## TaRuSb in F-43m, neutral Ru-on-Sb antisite, 24-atom cell, from the pure elements
r²SCAN results
formation enthalpy: 4.10 eV

## orthorhombic Pb2SnSe2Te in Imm2, (100) face, 8.7 Å thick layer
HSE results
calculated band gap Eg: 1.09 eV

## SrCa2F6 in P-3m1, (10-10) surface, 10.2 Å film
PET-MAD-S 1.6 (machine-learned potential) results
specific surface energy: 0.84 J m⁻²

## tetragonal Th3Si2 in P4/mbm, (101) face, 3.6 Å thick layer
GGA-PBEsol results
specific surface energy: 1.76 J m⁻²